Computed values

## P-substituted 2H-WSe$_2$ (P63/mmc, 6.25% of the Se sublattice, 2.0×10²¹ dopants/cm³), bulk layered crystal, periodic array of neutral dopants, at the undoped r2SCAN+rVV10 lattice, site symmetry 3m
r2SCAN+rVV10 results
remark: not checked against measurements
average first-shell distance around phosphorus: 2.401 angstrom
P off-centering distance: 0.09 angstrom
average first-nearest-neighbor (1NN) distance at the host site prior to substitution: 2.533 angstrom